First-principles data

GGA-PBEsol gives adsorbed atomic Br on the (111) surface of Cu (Fm-3m) (unreconstructed, with the A step (close-packed, with a square microfacet), on the vicinal (557) surface with terraces 12.4 Å wide, one Br per 7.6 Å of step, with Br at the step, bonded to 2 Cu of the step's edge) (remark: converged only to about 0.04 eV) a change in the work function from the clean surface's of 0.30 eV.
HISS predicts that N on O's site in amorphous Ga-Zn oxide (Ga:Zn = 1:5) (at an O site originally bonded to Zn at 1.85 Å, Zn at 1.94 Å, Zn at 2.02 Å, Zn at 2.44 Å) (remark: a learned potential made the glass; not checked against measurements, and a related check on crystals missed; a single hole may be bound too weakly; one site in one model; includes a lasting rearrangement of the glass) has an effective correlation energy U of -0.02 eV.